Simulation summary

Within r²SCAN, Y2CuAu4Al3 [P-4m2] is found to have a width of hyperbolic range of 0.00 eV and a mean interband ε2 from 800 to 2500 nm of 38.

tetragonal Al₄NbTi₅ [P4/mmm] was studied in r²SCAN, where its width of hyperbolic range equals 0.03 eV and its mean interband ε2 from 800 to 2500 nm equals 41.

Within r²SCAN, hexagonal Ga₃In [P6₃/mmc] is found to have a width of hyperbolic range of 0.00 eV and a mean interband ε2 from 800 to 2500 nm of 96.

tetragonal Ga₂Ag [I4/mcm] was studied in r²SCAN, where its width of hyperbolic range equals 0.00 eV and its mean interband ε2 from 800 to 2500 nm equals 62.

tetragonal AlIn₄Mg₅ [P4/mmm] was studied in r²SCAN, where its width of hyperbolic range equals 0.00 eV and its mean interband ε2 from 800 to 2500 nm equals 36.

Within r²SCAN, orthorhombic GaCo₂Y₂ [Immm] is found to have a width of hyperbolic range of 0.00 eV and a mean interband ε2 from 800 to 2500 nm of 27.

monoclinic Al₃Ga₄Ag₂ [C2/m] was studied in r²SCAN, where its width of hyperbolic range equals 0.00 eV and its mean interband ε2 from 800 to 2500 nm equals 69.

SrAg3Au [Cmcm] was studied in r²SCAN, where its width of hyperbolic range equals 0.00 eV and its mean interband ε2 from 800 to 2500 nm equals 32.

Within r²SCAN, Ca4PdPt [C2/c] is found to have a width of hyperbolic range of 0.00 eV and a mean interband ε2 from 800 to 2500 nm of 38.

Within r²SCAN, trigonal Zn₆PtCa₂ [P-3m1] is found to have a width of hyperbolic range of 0.00 eV and a mean interband ε2 from 800 to 2500 nm of 48.

orthorhombic AlZn₂Pd₃Zr₃ [Amm2] was studied in r²SCAN, where its width of hyperbolic range equals 0.00 eV and its mean interband ε2 from 800 to 2500 nm equals 34.

NiAuSn [Pnma] was studied in r²SCAN, where its width of hyperbolic range equals 0.00 eV and its mean interband ε2 from 800 to 2500 nm equals 35.